Computed values

Within r²SCAN+rVV10, a 2-atom copper nucleus on the graphene surface (lowest-energy non-flat-lying structure) is found to have a shortest Cu-Cu internuclear distance in the cluster of 2.19 angstrom, a min. distance to a surface carbon atom of 2.11 angstrom, a sum of the Bader charges of the cluster atoms of 0.09 e, a net spin magnetisation of the cluster by Hirshfeld partitioning of 0.0 μ_B and a cluster adhesion energy referenced to the unrelaxed gas-phase cluster in its supported shape (positive means bound) of 1.06 eV. Within PBE0-D3(BJ)/SMD//B3LYP-D4, the aqueous reaction HF + H15FOSi10 (SMILES O[Si]1(F)[SiH]2[SiH2][SiH]3[SiH2][SiH]([SiH2]2)[SiH2][SiH]1[SiH2]3) → H16F2OSi10 (SMILES O[Si](F)(F)[SiH]1[SiH2][SiH]2[SiH2][SiH2][SiH2][SiH]([SiH2]2)[SiH2]1) (in pure water, 1 M undissociated molecules, continuum solvation only) (remark: checked against only a few measurements; the continuum hydrates HF too weakly) is found to have a ΔG at 25 °C of -87.8 kJ mol⁻¹. Within r²SCAN+rVV10, the H₂/cubic TaN(100) adsorption system (bare surface, distorted) (undissociated, 0.65 molecules/nm²) (remark: the thin slab distorts; the surface is metastable, as it has a lower form) is found to have a shortest H(adsorbate)-Ta(surface) bond length of 2.24 angstrom and a largest change in H-H bond length on adsorption of 0.022 angstrom. The etch step Cl2(g) → Cl (held as an anion, near the surface but with no covalent bond to it) + Cl (on the site's own Si and its neighbour Si), with the surface's Si-Si (the named bond) parted (the first reaction of Cl2 near the Si-Si dimer bond of (*Ge)(*Si)(*SiCl)SiCl; Ge in place of one of the site's Si neighbours) on Si(100)-(2×1) surface with every surface dimer terminated by one Cl per atom (in-plane supercell area: 1.18 nm2) was studied in RPBE//r²SCAN+rVV10 (remark: r2SCAN+rVV10 missed its lab check on barriers; another bond may react more easily), where its reaction barrier with respect to the adsorbed reactant equals 1.16 eV, its E_TS − E_separated reactants equals 1.27 eV, its activation barrier in the reverse direction equals 0.46 eV and its maximum energy climb along the reaction path, from any state to a later one equals 1.27 eV. a superlattice built from repeated rutile TiO₂/GeO₂ (110) bilayers (2 and 2 cation planes in turn, stress-free, space group Pmma, the ideal rutile cell's axes a ≤ b) was studied in LDA (remark: the same calculation in r2SCAN+rVV10 missed its lab check; the soft mode is very sensitive to the pseudopotentials; undoped rutile TiO2 comes out much too soft), where its frequency of the a-polarised soft phonon equals 192 cm^-1, its soft-mode wavenumber along b equals 192 cm^-1, its wavenumber of the soft transverse optical phonon polarised along c equals 75 cm^-1, its relative contribution of the soft mode to the lattice dielectric constant along a equals 0.14, its ratio of the soft-mode dielectric strength to the ionic permittivity along b equals 0.14 and its relative contribution of the soft mode to the lattice dielectric constant along c equals 0.66. Within PBE0-D3(BJ)//ωB97X-D3(BJ), gas-phase AsH(OH) fragmenting into As(OH) and atomic hydrogen (remark: not checked against measurements) is found to have a bond dissociation energy (BDE) at 0 K of 2.75 eV. An O atom (bonded to 4 Zn; 2.61 Å from the defect) at interstitial H (charge -1; as H on metal; nearest metals Ga at 1.6 Å, Zn at 2.6 Å, Zn at 2.9 Å, Zn at 3.0 Å and Zn at 3.0 Å) in amorphous In-Ga-Zn oxide (In:Ga:Zn = 1:1:4) was studied in r2SCAN (remark: such values missed their lab check; a learned potential made the glass; usually not the lowest form at this charge; the sign means little, as η is near 1), where its nuclear quadrupole coupling constant C_Q of ¹⁷O equals 2.83 MHz and its EFG tensor asymmetry equals 0.97. W on Al's site in In3AlAs4 (space group P-43m) (an ordered alloy, in the growth that favours it most, with chemical potentials relative to the elements of 0 eV for W and -1.03 eV for Al) was studied in r²SCAN+rVV10 with HSE06 band edges (remark: not checked against measurements), where its E_f(q = +2, E_F = E_VBM) equals 1.72 eV, its E_f(q = +1, E_F = E_VBM) equals 1.74 eV and its defect formation energy at mid-gap equals 2.26 eV. Within transition-state theory on ωB97M-V//r²SCAN+rVV10, the reaction O-H* + AlCl3 → O-AlCl2* + HCl (first ligand exchange) on amorphous HfO₂ with 6.7 OH/nm² (1.19 nm² simulation cell) (remark: r2SCAN+rVV10 missed its lab check on barriers; a higher saddle may lie on the way; a more strongly bound state lies off this path; one patch of a glass that a learned potential made; the products lie above the transition state) is found to have a log10 of the rate coefficient in s⁻¹ for crossing the barrier out of the adsorbed state at 100 °C of 1.2, a log10 of the rate coefficient in s⁻¹ for crossing the barrier out of the adsorbed state at 200 °C of 3.6, a log10 of the rate coefficient in s⁻¹ for crossing the barrier out of the adsorbed state at 300 °C of 5.1 and a log10 of the rate coefficient in s⁻¹ for crossing the barrier out of the adsorbed state at 400 °C of 6.2. H_i point defect near the interface of a-HfO₂ on a-SiO₂ (depth of 0.7 Å in amorphous SiO₂ from interface 2, 1 O neighbor(s) in charge state +1, 1 Hf neighbor(s) in charge state -1) was studied in HSE06 (remark: one site in one model; its depth differs with its charge), where its net spin moment of the cell at charge -1 equals 0.00 μ_B, its d(H–Hf), shortest bond of the H atom, q = -1 equals 1.834 angstrom and its IAO charge on the hydrogen atom (q = -1) equals -0.30 e. an N dangling bond (backed by three Si) with added H near the interface of Si3N4 on Si(111) (5.1 Å into the amorphous Si3N4 from interface 1) was studied in r2SCAN (remark: one site in one model; this method missed its lab check), where its bond length N-H (q = 0) equals 1.026 angstrom, its N-H stretch harmonic vibrational frequency in the 0 charge state equals 3312 cm^-1, its anharmonically corrected N-H stretching frequency, q = 0 equals 3120 cm^-1, its N-D stretch frequency in the harmonic approximation, charge state 0 equals 2420 cm^-1 and its anharmonic ν(N-D), q = 0 equals 2318 cm^-1. Al-doped polar orthorhombic Hf₀.₅Zr₀.₅O₂ (Pca2₁) with Al on 6.25% of cation sites and charge-compensating vacancies on 1.56% of O sites (stress-free, one Hf₁₅Zr₁₅Al₂O₆₃ SQS, homogeneous ferroelectric reversal, oxygen shifting across the cation planes via the Pbcm phase) was studied in HSE06 on r²SCAN+rVV10 geometries, where its computed E_g (at the transition state) equals 4.9 eV. Within unimolecular rate theory on r²SCAN-D4//PBE0-D3(BJ), gaseous SiCl3N(C(CH3)(NCH3))(CH3) (partial pressure 10 Pa in 100 Pa of N₂) (remark: the same calculation in ωB97M-V missed its lab check on main-group rates; faster routes may be missing) is found to have a log10 of the total first-order rate constant for one-step unimolecular decomposition, in s⁻¹, at 100 °C of -20.4, a log10 of the total first-order rate constant for one-step unimolecular decomposition, in s⁻¹, at 200 °C of -13.4, a log10 of the total first-order rate constant for one-step unimolecular decomposition, in s⁻¹, at 300 °C of -8.8, a log10 of the total first-order rate constant for one-step unimolecular decomposition, in s⁻¹, at 400 °C of -5.0 and a temperature for a total one-step unimolecular decomposition rate of 0.01 s⁻¹ of 495 °C. Within RPBE//rev-vdW-DF2, the reaction Mo((CH3)3CN)2Cl2* + Al(CH3)2* → Mo((CH3)3CN)2Cl* + Al(CH3)2Cl* on Mo(110) (remark: a lower path, on which other bonds change too, may exist; the barrier may be far too high, as the path may not begin at the reactant's lowest pose; further bonds break past the saddle) is found to have an activation energy E_a (reference: reactants adsorbed separately) of 1.14 eV. The Au(Si) defect in beta-trisilicon tetranitride (space group P6₃/m) (charge -2, spin 1/2, about C1 symmetry, nucleus: N with 2 Si at 1.66 to 1.67 Å and 1 Au at 2.09 Å, 2.09 Å from the atom with the most spin) was studied in HSE06, where its PAW-sphere p spin population of the atom equals 0.176 electrons. the gas-phase reaction Nb(OMe)5 + NH3 → Nb(NH2)(OMe)4 + MeOH was studied in ωB97M-V//PBE0-D3(BJ) (remark: not checked against measurements), where its heat of reaction at 298 K (ΔH, negative if exothermic) equals 47.1 kJ mol⁻¹, its reaction free energy at 298 K and 1 bar equals 43 kJ mol⁻¹, its reaction free energy at 500 K and 1 bar equals 40 kJ mol⁻¹ and its reaction free energy at 700 K and 1 bar equals 36 kJ mol⁻¹. Within PBE0-D3(BJ)//ωB97X-D3(BJ), the gas-phase dissociative ionization e⁻ + GeH3(NHMe) → GeH3 + NHMe⁺ (rearranged) + 2 e⁻ (remark: not checked against measurements) is found to have a thermochemical threshold at 0 K of 9.22 eV. Within HSE06 ΔSCF on r²SCAN+rVV10 geometries, a surface Si atom (bonded to H and 3 O; 1.5 Å below the adsorbate-free surface's top heavy atom) beside reacted SiH4 (split into SiH3 (on O) and H (on Si)) on dried a-SiO₂ with strained, exposed Si atoms and 1.4 free OH groups per nm² (adsorbed at an areal density of 0.69/nm²) (remark: its lab check passed, but had no case like this; one small patch, and a learned potential made the glass; the surface is metastable, as it has a lower form; other products may be lower) is found to have a Si 2p3/2 binding energy (referenced to the vacuum level of the adsorbate-free surface, calibrated to one measured line) of 108.75 eV and a Si 2p3/2 binding energy shift relative to the substrate peak of -0.10 eV. Within CCSD(T)//ωB97X-D3(BJ), the gas-phase dissociative ionization e⁻ + SnMe3(vinyl) → SnMe2(vinyl)⁺ + CH3 + 2 e⁻ (remark: not checked against measurements) is found to have a thermochemical threshold at 0 K of 9.30 eV. the gas-phase dissociation AsCl2(NEt2)⁻ → AsCl(NEt2) + Cl⁻ was studied in ωB97M-V//ωB97X-D3(BJ) (remark: not checked against measurements), where its ΔE_diss(0 K) equals 1.08 eV. the dissociation of adsorbed CH₂CH(CH₂)O into adsorbed CH₂CH(CH)O and H on Ir(211) was studied in harmonic transition-state theory on r²SCAN+rVV10//rev-vdW-DF2 (remark: the same calculation in rev-vdW-DF2 missed its lab check on barriers), where its log₁₀ of the forward rate constant k_f (s⁻¹) at 200 °C equals 7.4, its log₁₀ of the forward rate constant k_f (s⁻¹) at 300 °C equals 8.3, its log₁₀ of the forward rate constant k_f (s⁻¹) at 400 °C equals 9.0 and its 300 °C reverse rate constant per site at unit coverages, log10(k/s⁻¹) equals 1.8. Within ωB97M-V/SMD//B3LYP-D4 with no outer waters, [Ti(C₄H₅NO₄)(OH)₂(H₂O)] (solvent: water) (distorted octahedral, singlet, ligand bound by 1 amine N and 2 carboxyl O; ligand, in any protonation state: iminodiacetate) is found to have a min. WBI, Ti–O(ligand carboxyl) of 0.51, a highest WBI among the bonds from Ti to the ligand's carboxyl O atoms of 0.59, a Ti-N(amine) bond order (Wiberg) of 0.30, a min. Ti–O(hydroxo) Wiberg bond order (WBO) of 1.05, a highest Wiberg bond index (WBI) between Ti and a hydroxide ligand of 1.06 and a Ti–OH2 Wiberg bond index of 0.33. An O atom (bonded to 3 In; 3.94 Å from the defect) at interstitial H (charge -1; as H on metal; nearest metals In at 1.8 Å, In at 1.9 Å, In at 2.8 Å, In at 2.9 Å and In at 3.5 Å) in amorphous In2O3 was studied in r2SCAN (remark: not checked against measurements; a learned potential made the glass; usually not the lowest form at this charge; without the cell's charged background, about 0.2 eV higher per unit of positive charge; with the core hole its sign may differ), where its initial-state oxygen 1s core-electron binding energy minus its mean value in the film without defects equals -0.23 eV and its initial-state oxygen 1s core-electron binding energy minus that of the same atom without the defect equals 0.29 eV. Within HSE06, the Hᵢ-Hᵢ associate in zinc blende ZnS (charge-state-specific ground-state geometry) (remark: the pair may not be bound; not checked against measurements) is found to have a relaxation volume ΔV_rel of the +2 charge state, Fermi energy at the valence band edge of 29.7 Å³, a charge-state +2 relaxation volume, Fermi level pinned to the conduction band edge of 50.0 Å³, a lower bound over defect orientations of the formation energy change per unit tensile biaxial strain in the (001) plane, charge +2, Fermi level at VBM of -122 meV/%, a maximum dE_f/dε over defect orientations for biaxial tensile strain in the (001) plane, q = +2, E_F at the VBM of -107 meV/%, a strain sensitivity of the defect formation energy under [110] uniaxial tensile stress, signed minimum over orientations (q = +2, Fermi level at VBM) of -75 meV/% and a maximum strain derivative of the defect formation energy over orientations, uniaxial tension along [110], charge state +2, Fermi level at the VBM of -47 meV/%. perovskite-type SrTiO₃ in which lanthanum replaces 1 of the strontium atoms and aluminum replaces 1 of the titanium atoms in 4 formula units (lowest arrangement found, (001) film clamped to the lattice of SrRuO3, space group P1, pseudocubic axes a ≤ b, single domain at 0 K and fixed strain) was studied in LDA (remark: the same calculation in r2SCAN+rVV10 missed its lab check; for one orientation of the dopants; the cell is polar, so this may be a frozen ferroelectric's response; omits the quantum motion that keeps real SrTiO3 non-polar), where its through-thickness large-signal dielectric constant κ for a ±1 MV/cm field swing equals 52.8, its induced out-of-plane polarisation at a field of 1 MV/cm, in the stiffer sense equals 4.55 μC/cm2 and its ESD (1 MV/cm, field normal to film, stiffer sense) equals 2.26 J/cm³. Within ωB97X-D3(BJ), gaseous SbH2(SMe)⁻ (doublet, anion of: dihydrido(methanethiolato)antimony) is found to have a Hirshfeld charge of the antimony atom of -0.24 e, a charge from Hirshfeld population analysis on each terminal H bound to the central Sb of -0.09 e, a Hirshfeld charge on the methanethiolato ligand of -0.58 e, a Hirshfeld spin density on Sb of 0.67, a Hirshfeld spin on each terminal H bound directly to the central Sb of 0.01 and a Hirshfeld spin population on the methanethiolato ligand of 0.31. the gas-phase DEA channel RuI(CO) + e⁻ → RuI⁻ + CO was studied in PBE0-D3(BJ)//ωB97X-D3(BJ) (remark: not checked against measurements; a ground state's spin is unsure), where its thermochemical threshold at 0 K equals 0.50 eV. the aqueous cleavage of the Zn-O bond of Zn(OH)(H2O)2-OGa(OH)2(H2O) (a cluster model of an oxide of In, Ga, Zn or Sn, such as IGZO or ITO) by acid hydrolysis with H3O⁺ (extra explicit H2O: 3, etchant: 1 mol/L, reaction type: hydrolysis) was studied in ωB97M-V/C-PCM//B3LYP-D4 (remark: this method missed its lab check; the metal has fewer neighbors than in many solids, so may react far more easily than its film; the metal may hold too few waters; ωB97M-V's barriers on metals are below measured ones; forms with a further bridge, which can be much lower, were left out), where its Gibbs energy of activation at 25 °C taken as the largest increase from the reactants or any preceding minimum equals 23.7 kJ mol⁻¹ and its log10 k (Eyring, per bond, k in s⁻¹, 25 °C, 1 M etchant) equals 8.6. Within r²SCAN-D4/SMD//B3LYP-D4, the Si–Br cleavage reaction of SiH₃-Br with HF₂⁻ in water (microsolvated by 3 extra waters, 1 mol/L etchant, associative route, not the most favorable path found) (remark: this method missed its lab check; rough, as a constrained structure stands in for a saddle) is found to have a Gibbs energy of activation at 25 °C taken as the largest increase from the reactants or any preceding minimum of 38.4 kJ mol⁻¹. the aqueous cleavage of the Si-N bond of Si(OH)3-NHSiH3 (a cluster model of silicon nitride) by acetic acid (3 further explicit waters, etchant at 1 mol/L, associative path) was studied in ωB97M-V/SMD//B3LYP-D4 (remark: this method missed its lab check), where its E_el(reactant complex) − E_el(separated reactants) equals -44.1 kJ mol⁻¹, its electronic energy of TS1 (Si–O bond formation) relative to the isolated reactants equals -9.2 kJ mol⁻¹, its electronic energy of the adduct intermediate relative to the separated reactants equals -58.5 kJ mol⁻¹, its electronic energy ΔE of the second TS (rupture of the Si–N bond) measured from the separated reactants equals -32.5 kJ mol⁻¹ and its electronic energy change from the isolated reactants to the product complex equals -54.4 kJ mol⁻¹. the product complex (PC) for the ligand exchange GeCl₄(g) + AlH(CH₃)₂(g) → GeHCl₃(g) + Al(CH₃)₂Cl(g) (singlet state) was studied in ωB97X-D3(BJ), where its ΔS with respect to the free reactants at 298 K and 1 bar equals -148.5 J/(mol K), its Cl–Al bond length (additional bond between the reactants) equals 2.57 angstrom, its bond order (Mayer) of the additional Cl···Al bonding interaction between the reactants equals 0.32 and its total Hirshfeld charge of the reactant 1 fragment equals -0.04 e. gaseous Mo(cod)(CO) (name: carbonyl(1,5-cyclooctadiene)molybdenum) was studied in binary-encounter-Bethe (BEB) theory on Hartree-Fock orbitals with an ωB97M-V threshold (remark: not checked against measurements; Hartree-Fock's electronic state may differ from DFT's), where its maximum total electron ionization cross section σ_max equals 28.8 Å² and its electron energy at the peak of the ionisation cross section equals 73 eV.